Computed values

- NiAs-type NiBi (P63/mmc), (10-10)-oriented surface, slab thickness = 14.2 Å: PET-OMat-S (machine-learned potential) specific surface energy 0.8 J m⁻²
- GeSiCSn (R3m), (11-20) surface, 3.8 Å film: GGA-PBE specific surface energy 0.8 J m⁻²
- KAgSb2S4 (C2), (1 0 0)-oriented surface, slab thickness = 17.1 Å: r²SCAN+D4 (remark: doubtful: it includes the strain energy of another functional's geometry) specific surface energy 0.1 J m⁻²
- HfZrTiN3 (P3m1), (11-20)-oriented surface, slab thickness = 7.8 Å: r²SCAN specific surface energy 2.8 J m⁻²
- YAlInN3 (P3m1), (11-20) surface, 4.8 Å film: GGA-PBE (remark: doubtful: it includes the strain energy of another functional's geometry) specific surface energy 2.0 J m⁻²
- Tl2VCS (P-6m2), (11-20)-oriented surface, slab thickness = 6.9 Å: MACE-MPA-0 (machine-learned potential) specific surface energy 0.2 J m⁻²
- Ga2AlAsSb2 (P3m1), (11-20)-oriented surface, slab thickness = 6.4 Å: SevenNet-l3i5 (machine-learned potential) specific surface energy 0.5 J m⁻²
- YScN2 (P4/nmm), (1 0 0)-oriented surface, slab thickness = 10.1 Å: GGA-PBE specific surface energy 2.1 J m⁻²
- AgCuAs2Te2 (Pmn21), (1 0 0)-oriented surface, slab thickness = 4.4 Å: GGA-PBE specific surface energy 0.2 J m⁻²
- fluorite-type PtAl2 (Fm-3m), (1 1 0)-oriented surface, slab thickness = 12.5 Å: MACE-MPA-0 (machine-learned potential) specific surface energy 1.1 J m⁻²
- Cd3ZnS2Se2 (R3m), (11-20)-oriented surface, slab thickness = 10.3 Å: PBE+D3 (remark: doubtful: it includes the strain energy of another functional's geometry) specific surface energy 0.5 J m⁻²
- Pb3Se2Te (C2/c), (0 1 0)-oriented surface, slab thickness = 6.6 Å: GGA-PBEsol specific surface energy 0.5 J m⁻²
- AlTaO4 (I-4m2), (1 0 0)-oriented surface, slab thickness = 5.7 Å: MACE-MPA-0 (machine-learned potential) specific surface energy 1.0 J m⁻²
- corundum-type In2O3 (R-3c), (0001)-oriented surface, slab thickness = 7.4 Å: GGA-PBE specific surface energy 1.0 J m⁻²
- NbW (Cmme), (0 1 0)-oriented surface, slab thickness = 4.6 Å: GGA-PBE specific surface energy 2.7 J m⁻²
- AuCuSn2 (P-3m1), (11-20)-oriented surface, slab thickness = 4.3 Å: GGA-PBE specific surface energy 0.6 J m⁻²
- Fe2GeSi (P21), (0 0 1)-oriented surface, slab thickness = 4.6 Å: GGA-PBE specific surface energy 1.4 J m⁻²
- Au (Im-3m), (001) surface, 11.6 Å film: PW91 (remark: doubtful: it includes the strain energy of another functional's geometry) specific surface energy 1.0 J m⁻²; vs lab value: Au (Fm-3m): mean surface energy 1.41 J/m² (at melting point, in vacuum, zero creep)
- zinc-blende CdSe (F-43m), (110) surface, 13.1 Å film: bond-order (force field) specific surface energy 0.7 J m⁻²
- RbAlO2 (Pna21), (0 1 0)-oriented surface, slab thickness = 4.0 Å: GGA-PBE specific surface energy 1.0 J m⁻²
- wurtzite GaSb (P63mc), (10-10)-oriented surface, slab thickness = 14.9 Å: PW91 (remark: doubtful: it includes the strain energy of another functional's geometry) specific surface energy 0.4 J m⁻²
- CoPt2Cu (Pmmm), (1 1 0)-oriented surface, slab thickness = 6.5 Å: GGA-PBEsol specific surface energy 2.0 J m⁻²
- rutile VO2, (1 0 0)-oriented surface, slab thickness = 4.5 Å: GGA-PBE (remark: doubtful: it includes the strain energy of another functional's geometry) specific surface energy 0.7 J m⁻²
- LiAg2Br3 (Cmmm), (0 1 0)-oriented surface, slab thickness = 8.4 Å: PET-OMat-S (machine-learned potential) specific surface energy 0.1 J m⁻²